Computed values

Formula, Space group, Case, Functional, Remark, Formation enthalpy [eV per atom], experimental value
Pd8SnPb3, Pm, -, PET-MAD-S 1.6 (machine-learned potential), -, -0.3, -
NbAu, Cmme, -, r²SCAN+D3(BJ), -, -0.1, -
HfTiSe2Te2, Cm, "sheet, thickness 1 layer", PET-OMat-S (machine-learned potential), doubtful: it includes the strain energy of another functional's geometry, -1.0, -
CuBiSF2, Cmcm, -, PET-MAD-S 1.6 (machine-learned potential), -, -1.5, -
CrMoAg6S8, Amm2, -, r²SCAN, doubtful: it includes the strain energy of another functional's geometry, -0.3, -
Cr2Pt6B, Fm-3m, -, MACE-MPA-0 (machine-learned potential), -, -0.2, -
BeAg2SnTe4, I-4, -, PET-OMat-S (machine-learned potential), -, -0.2, -
Mo2S3Te, C2/m, -, LDA, doubtful: it includes the strain energy of another functional's geometry, -0.9, -
Co4InS8, F-43m, -, PET-OMat-S (machine-learned potential), -, -0.4, -
Ga4Al3P7, I-4m2, -, r²SCAN, -, -0.6, -
Hg3Zn3Se3STe2, Cm, -, r²SCAN, -, -0.4, -
Al2S3, R-3c, -, rSCAN, -, -1.2, "Al2S3 (P61): formation enthalpy = -724 kJ/mol (single crystal, 298 K)"
La5Ag4Al, P4/mmm, -, PBEsol, -, -0.3, -
KLi2Sb, Pmmn, -, r²SCAN+rVV10, doubtful: it includes the strain energy of another functional's geometry, -0.7, -
CaMgSb2, Pmmn, -, r²SCAN+D3(BJ), doubtful: it includes the strain energy of another functional's geometry, -0.8, -
AgAl6, I4/mmm, -, HSE06, doubtful: it includes the strain energy of another functional's geometry, 0.0, -
ZrPdGe, Pnma, -, GAM, -, -0.8, -
In3AlSbP2As, Ima2, -, PBEsol, -, -0.2, -
MgZnHg2STe3, Pm, -, MACE-MPA-0 (machine-learned potential), -, -0.4, -
La3ScCo4Ge2Si2, I4mm, -, r²SCAN+rVV10, -, -0.6, -
Zr3Pt2PdZn3, P-62m, -, HSE06, doubtful: it includes the strain energy of another functional's geometry, -0.9, -
Rb4KF5, I4/m, -, PBEsol, -, -2.7, -
Co4As3PS4, Cm, -, PBEsol, -, -0.6, -
ZnTeO3, Pnma, -, r²SCAN, -, -1.3, ZnTeO3 (amorphous): formation enthalpy = -689.6 kJ/mol
V3Te2, I4/mmm, -, MS-PBEl, doubtful: it includes the strain energy of another functional's geometry, -0.3, -
Au3SbBi2, Cmcm, -, AM05, doubtful: it includes the strain energy of another functional's geometry, 0.0, -
LiSrHTa2O7, Ama2, -, PBEsol, -, -2.7, -
Ti2In2N, R-3m, -, SG4, doubtful: it includes the strain energy of another functional's geometry, -0.9, -
RbKAuBr4, Pmmm, -, r²SCAN, -, -1.3, -
CaLaAgTe3, Cmcm, -, LAK, doubtful: it includes the strain energy of another functional's geometry, -1.3, -
CoPtCu12, R-3, -, HSE06, not the ground state, 0.0, -
Ta3Au2, I4/mmm, -, PBEsol, -, -0.2, -